BiSbI6, sheet / DFT (PBEsol) / ionisation energy 6.22 eV